formula, space group, functional, m_e* [m_e]
RhFeMgO4, P4122, r2SCAN+U, 46.00
CaAl2Si2O8 (CAS2), P-3c1, r2SCAN, 0.48
CaPb(CO3)2, R-3, r2SCAN, 1.50
Zn2MgSrF8, Cmmm, r2SCAN, 0.54
C8H13N2O5P, Pc, r2SCAN+rVV10, 5.80
UBa2S6, P42/nmc, r2SCAN+rVV10, 5.80
ZrNpLi2O6, R3, r2SCAN, 4.60
NpNiBaS3, Cmcm, r2SCAN, 0.66
ZrAu2Te3, C2/m, r2SCAN+rVV10, 0.70
GaFe2LaCa2O8, Pm, r2SCAN+U, 17.00
AgTl2Br3Cl, Amm2, r2SCAN+rVV10, 1.90
MgLiCl3, C2/m, r2SCAN, 0.44
Fe2CsCl6, C2, r2SCAN+U+rVV10, 12.00
CuSrRaO3, C2/m, r2SCAN, 1.50
Ca4SbTe2I, I4/mmm, r2SCAN+rVV10, 0.36
Mn2FeCr3O8, R-3m, r2SCAN+U, 27.00
Np2LiCs2S6, C2/m, r2SCAN+rVV10, 3.00
K2GeTeS2, C2/m, r2SCAN+rVV10, 0.94
Tl3GdS3, P21/m, r2SCAN+rVV10, 0.32
ZrP2O7 (zirconium pyrophosphate), Pa-3, r2SCAN, 1.30
La2NiAlO6, C2/m, r2SCAN+U, 1.70
Na3NdB2O6, P21/c, r2SCAN, 0.56
RaPb4S5, Immm, r2SCAN+rVV10, 0.41
U3PaTl4O12, Im-3m, r2SCAN+U, 2.80